{"formula": "polar orthorhombic (Pca21) Hf0.5Zr0.5O2 with Y on 3.12% of the cation sites, Sc on 3.12% of the cation sites and compensating vacancies on 1.56% of the O sites", "case": "stress-free, one quasi-random Hf15Zr15YScO63 cell, uniform polarization reversal with oxygen crossing the cation planes, through Pbcm", "xc": "r²SCAN+rVV10", "remark": "not checked against measurements", "ferroelectric switching energy barrier [meV per formula unit]": 149.1, "total energy change on polarization reversal with the dopant configuration frozen [meV per formula unit]": 3.6, "c-axis spontaneous polarization, half the polarization change on switching [μC/cm2]": 66.6}